When the reaction RuCp2 → C10H9Ru* + H* (by C-H scission; RuCp2 = bis(cyclopentadienyl)ruthenium) on native oxide of tungsten, modeled as amorphous WO₃ with 4.1 OH per nm² (in-plane cell area 1.46 nm², pressure of the gas 10 Pa) is calculated with transition-state theory on HSE06-D3(BJ)//r2SCAN+rVV10 (remark: r2SCAN+rVV10 missed its lab check on sticking probabilities; one patch of a glass that a learned potential made; the product can fall back, so it assumes a further step that takes 1 s; with estimated vibrations), the log10 of the net rate per site in s⁻¹ at 150 °C, ignoring competing reactions is -14.7, the log10 of the net rate per site in s⁻¹ at 250 °C, ignoring competing reactions is -14.4, the log10 of the net rate per site in s⁻¹ at 350 °C, ignoring competing reactions is -14.1 and the log10 of the net rate per site in s⁻¹ at 450 °C, ignoring competing reactions is -13.9.

We ran r2SCAN + T-matrix and Boltzmann transport on substitutional oxygen on the carbon site in 3C-SiC (space group F4̄3m, #216) (defect charge +2, concentration 1e20 cm⁻³, carrier-phonon scattering not included) (remark: this method missed its lab check on dopants that give free carriers; the defect's scattering is probably a little low; may not be converged in the phonon mesh) and found that its phonon thermal conductivity at room temperature with mean free paths limited to 20 nm by boundary scattering is 32.4 W/m-K, its phonon thermal conductivity at room temperature with mean free paths limited to 100 nm by boundary scattering is 77.7 W/m-K and its phonon thermal conductivity at room temperature with mean free paths limited to 1000 nm by boundary scattering is 144 W/m-K.

We ran optB88-vdW//rev-vdW-DF2 on the reaction Al(iPr-amd)(CH3)* → Al(CH3)* + iPr-amd* on Al-terminated θ-CuAl2(001) (iPr-amd: N,N'-diisopropylacetamidinate) (remark: this method puts whole depositions too far uphill) and found that its reaction energy at infinite separation of the adsorbed species is 0.05 eV.

When the gas-phase reaction SnMe3(CH2tBu) → SnMe3 + CH2tBu is calculated with a collision-limit estimate on CCSD(T)//PBE0-D3(BJ) (remark: not checked against measurements), the upper bound on log10(k∞/s⁻¹) at 200 °C is -11.7, the upper bound on log10(k∞/s⁻¹) at 300 °C is -6.2 and the upper bound on log10(k∞/s⁻¹) at 400 °C is -2.3.

We ran DFT-HSE06 on substitutional nitrogen on the oxygen site complexed with substitutional nitrogen on the oxygen site in bixbyite In₂O₃ (lowest formation energy configuration for each q) (remark: not checked against measurements) and found that its V_rel (q = +1, EF = VBM) is 3.9 Å^3 and its ΔV_rel (q = +1, EF = EC) is 9.9 Å^3.

We ran DFT-r2SCAN on a pair of substitutional Mg and S atoms on the Cu sublattice of cubic Cu (space group Fm3̄m, #225) (cell with 108 lattice sites, actual separation 4.40 Å, nominal site separation 4.37 Å, 2 mutual host neighbours) and found that its nearest S–Cu separation is 2.55 Å and its displacement of S from the ideal lattice site is 0.02 Å.

When platinum at an interstitial site in orthorhombic Si₂ON₂ (space group Cmc2₁, #36) is calculated with r2SCAN with HSE06 band edges (remark: a lower state may be missing; spin-orbit coupling matters here, and is left out; less sure for a partly filled d or f shell; an unsure finite-size correction; the host's gap may be too narrow), the trap level Et − Ev (+/2+) is 1.42 eV and the trap depth Ec − Et (+/2+) is 5.20 eV.

We ran B2GP-PLYP-D3(BJ)//ωB97X-D3(BJ) on the gas-phase ion-pair formation e⁻ + Zr(NMe2)(OH)3 → Zr(NMe2)(OH)2⁺ + OH⁻ + e⁻ (remark: not checked against measurements) and found that its thermodynamic threshold energy at 0 K is 9.45 eV.

We ran DFT-r2SCAN on an In atom (bonded to 6 O; 3.99 Å from the defect) at an O vacancy (charge 0; the missing O was bonded to 2 In and 2 Ga; nearest metals In at 2.0 Å, In at 2.0 Å, Ga at 2.1 Å, Ga at 2.5 Å and Ga at 3.1 Å) in amorphous In-Ga oxide (In:Ga = 1:5) (remark: such values missed their lab check, which had only other elements; a learned potential made the glass) and found that its C_Q (e²qQ/h) of ¹¹⁵In is -113 MHz and its quadrupolar asymmetry parameter ηQ is 0.44.

When interstitial F next to interstitial F in α-quartz SiO2 (space group P3221) (charge -1, spin 1/2, about C1 symmetry, nucleus: Si with 4 O at 1.60 to 1.66 Å, 1.66 Å from the atom with the most spin) is calculated with r2SCAN on HSE06 geometries (remark: this charge is never the stable one; HSE06, which gave the structure, may spread the hole too far), the local spin population from Voronoi analysis is -0.002 electrons.

When the reaction CH3CHCHC* → CH3CCHC* + H* on Ni/Si-terminated NiSi(111) is calculated with harmonic transition-state theory on rev-vdW-DF2 (remark: this method missed its lab check on barriers), the log10 of the rate constant of the forward reaction in s⁻¹ at 200 °C is 6.4, the log10 of the rate constant of the forward reaction in s⁻¹ at 300 °C is 7.6, the log10 of the rate constant of the forward reaction in s⁻¹ at 400 °C is 8.4 and the log10 of the backward rate constant in site⁻¹ s⁻¹ at 300 °C and unit coverages is 2.9.

When the reaction N-H* + PCl3 → N-PCl2* + HCl on a-Si₃N₄ with an areal density of 4.3 per nm² for NH₂ and 4.3 per nm² for NH (slab cell with a surface area of 1.16 nm²) is calculated with r2SCAN+rVV10 (remark: not checked against measurements; its edge-sharing tetrahedra may be unusually reactive; one patch of a glass that a learned potential made; the slab has a lower form), the E(separated products) − E(separated reactants) is -0.70 eV.

When an H atom (neighbours Zn at 1.70 Å (which has 3 O), In at 2.04 Å (4 O); nearest O at 2.66 and 2.71 Å) at an O vacancy holding one H (charge 0; as H on metal; the missing O was bonded to 1 In, 1 Ga and 1 Zn; nearest metals Ga at 1.7 Å, In at 1.8 Å, Zn at 2.1 Å, Ga at 3.5 Å and Zn at 3.6 Å) in amorphous oxide with a metal composition of In:Ga:Zn = 1:4:1 is calculated with HSE06 on r2SCAN geometries (remark: not checked against measurements; a learned potential made the glass; it may ionize in a larger cell; this form is never the stable one in HSE06), the ¹H isotropic hyperfine parameter a is 282 MHz, the weakest principal hyperfine coupling to the hydrogen-1 nucleus is 277 MHz, the intermediate-magnitude principal value of the ¹H hyperfine tensor is 279 MHz and the principal ¹H hyperfine coupling constant of greatest magnitude is 290 MHz.

We ran r2SCAN+rVV10 on a C atom (bonded to 2 H, C and S) of intact adsorbed BuSH on clean TiN(100) slab (at a coverage of 0.86/nm²) and found that its C–H bond length is 1.09 Å, its bond distance R(C–C) is 1.52 Å, its C–S bond length is 1.83 Å and its vertical offset Δz from the highest non-H atom of the pre-adsorption surface is 3.2 Å.

When an O atom (bonded to 2 In and 1 Zn; 3.94 Å from the defect) at interstitial H (charge +1; as a hydroxyl; nearest metals Zn at 2.5 Å, Ga at 2.7 Å, In at 2.8 Å, Zn at 2.9 Å and Zn at 3.0 Å) in low-density a-InGaZnO₄ (ρ = 5.53 g/cm³) is calculated with HSE06 on r2SCAN geometries (remark: such values missed their lab check; a learned potential made the glass), the ¹⁷O quadrupolar coupling constant C_Q is 5.30 MHz.

When a vacancy of Si next to interstitial O in diamond cubic Si (space group Fd-3m) (charge +1, spin 1/2, about C2v symmetry, nucleus: Si with 4 Si at 2.36 to 2.37 Å, 5.76 Å from the atom with the most spin, mean of 2 alike) is calculated with PBEsol on HSE06 geometries (remark: another electronic state than HSE06's), the local spin population from Voronoi analysis is 0.003 electrons.

We ran r2SCAN+rVV10 on N2H4 adsorbed on Ge(100)-(2×1), with one H on each dimer atom (coverage 0.78 per nm², intact) and found that its minimum nonbonded N(ads)···Ge(surf) distance is 3.40 Å, its largest-magnitude change in N-H bond length on adsorption (signed) is 0.003 Å and its maximum change in N–N bond length upon adsorption is -0.002 Å.

We ran rev-vdW-DF2 on the surface reaction SiH₂I(a) → SiH₂(a) + I(a) on the Si termination of hexagonal MoSi₂(101̄1) (remark: not checked against measurements; the surface itself rearranges) and found that its reaction energy at infinite separation of the adsorbed species is -0.62 eV.

We ran DFT-PBEsol on the anatase polymorph of TiO₂ doped substitutionally with 1 Al (for Ti) and interstitially with 1 Li per 8 formula units (lowest-energy config. found, stress = 0, SG P222, ideal anatase axes, a ≤ b, single domain, const. strain, T = 0 K) (remark: the same calculation in r2SCAN+rVV10 missed its lab check) and found that its isotropic average of the static dielectric tensor is 53.4, its a-axis static dielectric constant is 63.9, its static dielectric constant along b is 63.9 and its static dielectric constant along c is 32.6.

When *Al(N(CH₃)₂)2F → *Al(N(CH₃)₂)2 + *F on γ-TiAl(110) (Al-terminated) is calculated with rev-vdW-DF2 (remark: this method puts whole depositions too far uphill), the reaction energy at infinite separation of the adsorbed species is 0.48 eV.

We ran DFT-HSE06 on Br substitutional at the Se site of freestanding single-layer GaSe (remark: such sites, shapes and spins missed their lab check) and found that its total magnetic moment (spin only) in charge state +1 is 0.0 μ_B, its distance from Br to the nearest Ga atom, charge state q = +1 is 2.65 Å, its atomic charge of Br by Bader partitioning, total charge +1 is -0.55 e, its total magnetic moment (spin only) in charge state 0 is 1 μ_B, its distance from Br to the nearest Ga atom, charge state q = 0 is 2.52 Å and its atomic charge of Br by Bader partitioning, total charge 0 is -0.55 e.

We ran DD-PBE0 on HSE06 geometries on a hafnium–oxygen divacancy in orthorhombic HfO₂ (space group Pca2₁, #29) (net charge -1, electron spin 1/2, host O site with 3 bonds to Hf averaging 2.10 Å, symmetry close to C1) (remark: this charge is never the stable one; the electron may be partly the host's own) and found that its total spin population on the Hf atoms is -0.03 electrons and its total spin population on the O atoms is 1.03 electrons.

We ran r2SCAN ΔSCF on r2SCAN+rVV10 geometries on a surface Co atom (bonded to 7 Si, and to O of the adsorbate; 0.5 Å below the adsorbate-free surface's top heavy atom; one of 2 alike) beside intact adsorbed O3 on CoSi₂(111) (bare, Si-Co-Si termination) (at a coverage of 0.91/nm²) (remark: its lab check passed, but had no case like this; its calibration, in a metal, may not carry over; at best metastable, as a reacted form is lower) and found that its Co 2p3/2 core-level binding energy (CLBE, Fermi-level reference, aligned to one measured peak) is 778.31 eV.

When the aqueous conversion of [Cu(C4H4O6)(H2O)3] (octahedral, doublet, ligand bound by 1 alcohol OH and 2 carboxyl O, protonated at alcohol O and coordinated alcohol O) to [Cu(C4H4O6)(H2O)2] (square pyramidal, doublet, ligand bound by 1 alcohol OH and 2 carboxyl O, protonated at alcohol O and coordinated alcohol O) (balanced by liquid water; ligand, in any protonation state: L-tartrate) is calculated with ωB97M-V/SMD//B3LYP-D4 with no outer waters (remark: not checked against measurements), the ΔG° at 25 °C is 4.5 kJ/mol.

When subsurface interstitial N under the Pt(111) surface (2.1 N atoms/nm², most stable site 2.15 to 4.3 Å deep) is calculated with r2SCAN+rVV10 on rescaled rev-vdW-DF2 geometries (remark: the same calculation in rev-vdW-DF2 missed its lab check on pure metals), the E_abs = E(host + N) − E(host) − [E(NH₃, gas) − 3/2 E(H₂, gas)] is 2.71 eV and the energy referenced to nitrogen adsorbed on the surface is 1.62 eV.

When LaMg2Ni (space group Cmcm) (r2SCAN structure, axes a < c < b) is calculated with DFT-HSE06, the ballistic conductance per unit area across the (111) plane is 0.441 ×10¹⁵ S/m².

We ran rev-vdW-DF2//r2SCAN+rVV10 on the reaction [C4H10N]* + MoO2Cl2 → Cl* + [C4H10N]MoO2Cl at a full inhibitor layer of butylamine (bound by BuNH2 + OH* → C4H10N* + H2O; 3.6 per nm²) on amorphous Al2O3 with 7.2 OH per nm² (1.11 nm² cell) (remark: not checked against measurements; from a constrained structure, not a true saddle; one patch of a glass that a learned potential made; the slab has a lower form) and found that its ΔETS (vs. separated reactants) is 0.74 eV and its energy barrier with respect to the adsorbed state is 1.50 eV.

When the gas-phase DI channel e⁻ + SnI₄ → 2e⁻ + SnI₃⁺ + I is calculated with r2SCAN-D4//ωB97X-D3(BJ) (remark: not checked against measurements), the thermodynamic threshold energy at 0 K is 9.93 eV.

When a gallium vacancy in cubic GaAs (charge -2, spin 1/2, about C3v symmetry, nucleus: Ga with 4 As at 2.45 to 2.48 Å, 2.45 Å from the atom with the most spin, mean of 3 alike) is calculated with r2SCAN on HSE06 geometries (remark: sensitive to the k-mesh; the isotropic part lacks core polarization; in a test radical the isotropic part was over 25% off the all-electron value), the gallium-69 contact hyperfine constant is -27.3 MHz and the dipolar hyperfine coupling T(⁶⁹Ga) (A∥ = A_iso + 2T) is 4.00 MHz.

When a pair of neutral Ga and Ta atoms in vacuum (energies in the center-of-mass system, collision at zero impact parameter, lowest state found) is calculated with scalar-relativistic LDA (remark: not checked against measurements; lacks spin-orbit coupling, which matters here), the distance of closest approach r0 at E = 1 eV is 1.863 Å, the distance of closest approach r0 at E = 3 eV is 1.769 Å, the distance of closest approach r0 at E = 10 eV is 1.592 Å, the distance of closest approach r0 at E = 30 eV is 1.370 Å and the distance of closest approach r0 at E = 100 eV is 1.107 Å.

We ran HSE06 ΔSCF on r2SCAN+rVV10 geometries on an N atom (bonded to 2 C, and to Zr of the surface) of intact adsorbed pyridine on hydroxyl-covered monoclinic ZrO₂(1̄11) with a bridging OH density of 4.5 × 10¹⁴ cm⁻² (at a coverage of 0.75/nm²) (remark: its lab check passed, but had no case like this) and found that its N 1s XPS peak position on a binding-energy scale zeroed at the adsorbate-free surface's vacuum level and calibrated with one measured line is 404.58 eV.

When a free-standing (110) slab, 3.05 nm thick, of cubic Ag (space group Fm3̄m, #225) (21 atomic layers thick, [001] transport direction, T = 300 K) is calculated with PBEsol on rescaled r2SCAN geometries (remark: not checked against measurements), the conductance per unit width in the ballistic limit (Fermi energy shifted by -0.2 eV) is 29.1 G₀/nm, the conductance per unit width in the ballistic limit (Fermi energy shifted by -0.1 eV) is 29.5 G₀/nm, the conductance per unit width in the ballistic limit (Fermi energy shifted by +0.1 eV) is 30.3 G₀/nm and the conductance per unit width in the ballistic limit (Fermi energy shifted by +0.2 eV) is 30.2 G₀/nm.